Simulation summary

According to LAK on r²SCAN geometries, an O atom (bonded to 3 Ga; 3.18 Å from the defect) at interstitial H (charge +1; as a hydroxyl; nearest metals Ga at 2.4 Å, Ga at 2.6 Å, Ga at 2.6 Å, Ga at 2.8 Å and Ga at 3.4 Å) in amorphous gallium-zinc oxide (5:1 Ga:Zn) (remark: such values missed their lab check; a learned potential made the glass; includes a lasting rearrangement of the glass) has a ¹⁷O quadrupole coupling C_Q (eQV_zz/h) of 5.85 MHz.

At the HSE06 on r²SCAN geometries level, an O atom (bonded to 2 Ga and 1 Zn; to 3 Ga without the defect; 2.50 Å from the defect) at an O vacancy (charge +2; the missing O was bonded to 1 Ga and 2 Zn; nearest metals Zn at 2.1 Å, Ga at 2.5 Å, Zn at 2.5 Å, Ga at 2.6 Å and Ga at 3.7 Å) in amorphous gallium-zinc oxide (1:2 Ga:Zn) (remark: such values missed their lab check; a learned potential made the glass) shows a ¹⁷O quadrupole coupling C_Q (eQV_zz/h) of 4.34 MHz.